Computed values

amorphous oxide with a metal composition of In:Ga:Zn = 2:1:2, O atom (bonded to 1 In, 2 Ga and 1 Zn; 3.33 Å from the defect) at an O vacancy (charge +2; the missing O was bonded to 2 In and 1 Ga; nearest metals Ga at 2.0 Å, In at 2.4 Å, In at 2.4 Å, Zn at 3.1 Å and Ga at 3.3 Å) by HSE06 on r²SCAN geometries (remark: such values missed their lab check; a learned potential made the glass) => quadrupole coupling C_Q of ¹⁷O 1.35 MHz
saddle point for the gas-phase BBr(CH2CH3)2 + Zn(C2H5)2 → B(CH2CH3)3 + Zn(C2H5)Br ligand-exchange reaction, singlet path by ωB97X-D3(BJ) => B-Br distance (breaking bond) 2.02 Å, B-Br Mayer bond order (breaking bond) 1.01, Zn-C distance (breaking bond) 2.01 Å, Zn-C Mayer bond order (breaking bond) 0.82, B-C distance (forming bond) 2.45 Å, B-C Mayer bond order (forming bond) 0.20
[Ce(H3SiO4)2(H2O)6]2+ cation in aqueous media, dodecahedral, singlet, ligand bound by 2 O, protonated at O ×6; ligand, in any protonation state: silicate by B3LYP-D4/C-PCM with no outer waters => shortest bond length from Ce to the ligand's O 2.113 Å, longest bond length from Ce to the ligand's O 2.119 Å, shortest bond length from Ce to water 2.512 Å, longest bond length from Ce to water 2.585 Å
C_O + F near the interface of amorphous Al2O3 on amorphous InGaZnO4, 1.2 Å into the amorphous InGaZnO4 from interface 1 by r2SCAN (remark: one site in one model; its depth differs with its charge; includes a wider rearrangement of the stack; not checked against measurements) => binding energy (positive if bound) relative to a free F atom (charge -1 before and after) 5.26 eV
Al at the Σ9 (114)[1-10] symmetric tilt grain boundary in fcc Ir, substituting for Ir, 0.8 solute atoms per nm² by PBEsol + spin-orbit coupling + Landauer transport (remark: the same calculation in r2SCAN missed its lab check on pure metals' clean boundaries; a lower structure may exist; may not be converged) => specific resistance added to the clean boundary's 0.028 fΩ m², specific resistance 0.612 fΩ m², mean electron reflection probability 54.3 %, Landauer conductance per area 0.8877 ×10¹⁵ S/m²
purple plague (AuAl2) (Fm-3m), self-supporting film (orientation (110), thickness 0.85 nm), 4 atomic layers by r2SCAN (remark: this method missed its lab check on elements' work functions) => work function 4.63 eV
amorphous Ga-Zn mixed oxide with a molar Ga-to-Zn ratio of 1:5, O atom (neighbours Ga at 1.89 Å (which has 4 O), Zn at 1.92 Å (3 O), Zn at 2.06 Å (4 O), Zn at 2.29 Å (4 O); 2.72 Å from the defect) at an O vacancy (charge +2; the missing O was bonded to 1 Ga and 3 Zn; nearest metals Zn at 2.0 Å, Zn at 2.4 Å, Zn at 2.6 Å, Ga at 2.6 Å and Zn at 3.0 Å), 1 eV broadening, energy scale calibrated to ZnO's measured peak by LAK with a full core hole on r²SCAN geometries (remark: not checked against measurements; a learned potential made the glass) => peak cross-section of the O K-edge absorption (1st of 2 peaks) 1.21 Mb, peak cross-section of the O K-edge absorption (2nd of 2 peaks) 0.48 Mb
gaseous PtH(CH3O)(acac)2, acac: acetylacetonate by ωB97X-D3(BJ) => dipole moment 3.57 D
a-As2Se3, reaction Se-Se + H2 → Se-H + H-Se of one molecule with one Se-Se bond, at one 2.36 Å bond picked as typical, with the attacked Se bonded to 1 Se and 1 As, and the leaving Se to 1 Se and 1 As at an angle of 108° to the bond by r²SCAN+rVV10 (remark: this method missed its lab check on reaction energies; a learned potential made the glass) => free energy of reaction (each gas at 1 bar, 25 °C) 0.55 eV, free energy of reaction (each gas at 1 bar, 400 °C) 0.98 eV, free energy of reaction (each gas at 1 bar, 900 °C) 1.54 eV
initially bare RuAl(110), after adsorbing 12.0 O per nm², removal of one surface atom as AlO(g), 1.00 nm² cell by RPBE//r²SCAN+rVV10 (remark: not checked against measurements; a rebuilt layer, which a real surface needn't reach; an upper bound; r2SCAN+rVV10's magnetism here may be an artefact) => removal energy (at the easiest site found, with any ligands taken from the surface) 5.51 eV
reaction Al(N(CH3)2)* + H* → Al* + HN(CH3)2* on Al/Cu-terminated θ-CuAl2(101) by RPBE//rev-vdW-DF2 (remark: the saddle is only one stage's, and another may be higher; DFT didn't follow the whole path) => activation barrier from the separately adsorbed reactants 1.18 eV
SiF2CH3(ads) → CH3(ads) + SiF2(ads) on mixed-terminated (Si/Ti) Ti5Si3(0001) by harmonic transition-state theory on r²SCAN+rVV10//rev-vdW-DF2 (remark: the same calculation in rev-vdW-DF2 missed its lab check on barriers; run without spin, with rev-vdW-DF2's change with spin added; the program warned about an electronic state) => log10 of the forward rate constant in s⁻¹ (200 °C) -4.7, log10 of the forward rate constant in s⁻¹ (300 °C) -1.5, log10 of the forward rate constant in s⁻¹ (400 °C) 0.7, log10 of the backward rate constant in s⁻¹ (300 °C, per site at unit coverages) -3.4
short-circuited metal-insulator-metal stack (metal: Ir(111), insulator: wurtzite GaN(0001)), 8 cation planes thick, fcc Ir strained to fit the film, abrupt single-domain model by self-consistent HSE06 on r²SCAN+rVV10 geometries (remark: the same calculation in HSE06 missed its lab check; in GaN, electron barriers came out too high and hole barriers too low; a hybrid is unreliable in the metal) => electron barrier (interface that the polarization points away from) 1.75 eV, electron barrier (interface that the polarization points toward) 2.26 eV, hole barrier (interface that the polarization points away from) 1.50 eV, hole barrier (interface that the polarization points toward) 0.99 eV
hydroxylated monoclinic HfO2(001), with 7.6 bridging OH per nm², band of the bend of OH bonded to two Hf (the highest in wavenumber of 4 such; one mode per cell) at the reacting site after the step O-H* + HfCl4 → O-HfCl3* + HCl, 1.1 nm² cell by r²SCAN+rVV10 (remark: such values missed their lab check in r2SCAN+rVV10; the product may have lower forms) => harmonic wavenumber 1215 cm-1, harmonic wavenumber with D in place of H 877 cm-1
a bilayer of ZrSSe (Se-Zr-S from the bottom) on GaSe in AbbA CaB stacking, sites lettered from the bottom, anions in capitals, strained to a common lattice by optB86b-vdW (remark: not checked against measurements) => electrostatic potential step (vacuum above minus below) 48.4 mV, interlayer shear mode of rigid layers 12.5 cm-1, interlayer breathing mode of rigid layers 29.0 cm-1
monoclinic polymorph of Hf0.5Zr0.5O2 (space group P21/c), clamped to the polar phase's (101) plane at +2% biaxial strain, in its own lowest orientation, one quasi-random Hf16Zr16O64 cell by r2SCAN (remark: not checked against measurements) => energy relative to the polar Pca21 film 13.6 meV per formula unit
bare Ni(111), ordered monolayer of the alkyne C20H38 (R-C≡CH → RCC* + ½ H2, R = octadecyl), 3.85 molecules per nm², 1 per cell by optB88-vdW on rev-vdW-DF2 geometries (remark: not checked against measurements) => reaction energy per molecule (from the uncoated surface and the gas, negative if favourable) -3.81 eV
Zn2SnO4 (P4122) doped with 1.5×10^21 cm^-3 Ti on Zn sites (6.25% substitution), periodic array of neutral dopants, site beside 6 O, at the undoped r2SCAN lattice, site symmetry 2, no spin-orbit coupling by LAK on r²SCAN geometries (remark: the same calculation in HSE06 missed its lab check; the Fermi level is uncertain) => Fermi level above the valence band edge 3.682 eV, rise of the absorption edge 1.414 eV
polar orthorhombic (Pca21) HfO2 with Ca on 3.12% of the cation sites and Mo on 3.12% of the cation sites, stress-free, one quasi-random Hf30CaMoO64 cell by PBEsol (remark: not checked against measurements) => lattice constant a 5.234 Å, lattice constant b 5.022 Å, lattice constant c 5.050 Å
clean h-La2O3(0001) surface, Cl atom (in ClF; bonded to F, and to La of the surface) of reacted ClF3 (split into ClF (on La) and 2 × F (on La)), coverage 0.83 per nm² by r²SCAN+rVV10 (remark: other products may be lower) => bond length Cl-F 1.70 Å, bond length Cl-La (to the surface) 3.39 Å, height above the adsorbate-free surface's top heavy atom 1.9 Å
alpha-quartz silica (P3_221), sulfur–vacancy defect pair (S_O–V_Si), charge +1, spin 1/2, about C1 symmetry, nucleus: O with 1 Si at 1.59 Å, 2.07 Å from the atom with the most spin by r²SCAN on HSE06 geometries (remark: this charge is never the stable one) => net spin on the atom (in its Voronoi cell) 0.279 electrons
gaseous c-C5F8, name: octafluorocyclopentene by binary-encounter-Bethe (BEB) theory on G0W0 levels//ωB97X-D3(BJ) (remark: not checked against measurements) => electron energy at the peak of the ionization cross section 114 eV
a shorted capacitor of polar (Pca21) Hf0.5Zr0.5O2 (001) between RuAl(110) electrodes, 8 cation planes thick, ordered alloy, CsCl-type RuAl strained to fit the film, abrupt single-domain model, polarization counted from cubic fluorite, with 1/2 O added and 1/2 H added for each outermost cation at its top interface, polarized toward the top interface, planes counted from the interface that the polarization points away from by r²SCAN+rVV10 (remark: not checked against measurements) => mean cation Bader charge in cation plane 1 2.50 e, mean cation Bader charge in cation plane 2 2.67 e, mean cation Bader charge in cation plane 3 2.67 e, mean cation Bader charge in cation plane 4 2.67 e, mean cation Bader charge in cation plane 5 2.67 e, mean cation Bader charge in cation plane 6 2.67 e
amorphous In-Ga-Zn oxide (In:Ga:Zn = 3:1:1), O atom (bonded to 3 In and 1 Ga at 2.00 to 2.31 Å), defect-free, quenched sample 6 by r2SCAN (remark: such values missed their lab check; a learned potential made the glass) => quadrupole coupling C_Q of ¹⁷O 2.84 MHz, field-gradient asymmetry η 0.65
the second transition state in the aqueous oxidation of the Si-B bond of SiH2(OH)-BH3⁻ (a cluster model of boron-doped silicon) by H2SO5, 3 further explicit waters, etchant at 1 mol/L, its parts already together, multistep oxidation; at this point: Si-O forms and H transfer by B3LYP-D4/C-PCM => Si-B distance (bond to the leaving group) 2.211 Å, magnitude of the imaginary frequency 468 cm-1, Si-O distance (forming bond) 2.045 Å, angle between the forming bond and the bond to the leaving group 79 degrees
bixbyite indium(III) oxide, tin–vacancy defect pair (Sn_In–V_In), on the In site with 6 O neighbours at a mean 2.18 Å and the In site with 6 O neighbours at a mean 2.19 Å, net spin 1 μB at charge +1 and 0 μB at charge 0 by HISS (remark: one charge is never the lowest (negative U); such values missed their lab check) => relaxation energy (charge +1, from the geometry of charge 0) 1.60 eV, Huang Rhys factor (charge +1, from the geometry of charge 0) 45, effective phonon energy (charge +1, along the +1/0 configuration coordinate) 33 meV, relaxation energy (charge 0, from the geometry of charge +1) 1.61 eV, Huang Rhys factor (charge 0, from the geometry of charge +1) 47, effective phonon energy (charge 0, along the +1/0 configuration coordinate) 32 meV
gas-phase reaction AlF3(py) → AlF3 + pyridine, py: pyridine by a collision-limit estimate on ωB97M-V//PBE0-D3(BJ) (remark: not checked against measurements) => log10 of an upper bound on the high-pressure rate constant in s⁻¹ (200 °C) -1.6, log10 of an upper bound on the high-pressure rate constant in s⁻¹ (300 °C) 1.8
amorphous In-Ga oxide (In:Ga = 1:5), O atom (bonded to 1 In and 2 Ga at 1.82 to 2.14 Å) (the higher in coupling of 2 such), defect-free, quenched sample 4 by HSE06 on r²SCAN geometries (remark: such values missed their lab check; a learned potential made the glass) => quadrupole coupling C_Q of ¹⁷O 6.42 MHz
interstitial K near the interface of Si4O5N2 on Si(001), 0.3 Å into the Si from interface 2, bonded to 1 H + 2 N + 6 O at charge +1, bonded to 1 H + 2 N + 2 O + 2 Si at charge -1 by HSE06 (remark: one site in one model) => net spin moment (charge state -1) 0.00 μB, length of the K atom's shortest bond, to O (charge state -1) 2.587 Å, intrinsic atomic orbital (IAO) charge of the K atom (charge state -1) 0.83 e
ruthenium(IV) oxide (RuO2) (P4_2/mnm), rutile-type structure, in shear on (110) along [001], other stresses relaxed by r2SCAN (remark: run without spin, though a magnetic state lies lower at the highest stress) => volume change (at 21% shear strain) 0.3 %, volume change (at 24.5% shear strain) 0.7 %
Si dangling bond (backed by two C and one O) with added H near the interface of SiO2 on 3C-SiC(001), 0.8 Å into the 3C-SiC from interface 2 by HSE06 (remark: one site in one model; a lower structure may be missing; this method missed its lab check) => passivation reaction energy (negative if exothermic) exchanging atoms with H2 molecules (Fermi level at mid-gap of 3C-SiC) -0.38 eV
bare Ge(100) p(2×2) surface with tilted dimers, Ti atom (in C6H18N3Ti; bonded to 3 N, and to Ge of the surface) of the adsorbed product of the step Ti(NMe2)4 → Ti(NMe2)3* + NMe2*, coverage 0.78 per nm² by PBEsol ΔSCF on r²SCAN+rVV10 geometries (remark: not checked against measurements; the product may have lower forms; less sure, as electrons probably drifted into a level that the hole pulls down; less sure for a transition metal in a compound) => core-level Ti 2p3/2 binding-energy shift (relative to Ti bonded to 4 N in gaseous Ti(NMe2)4) -0.17 eV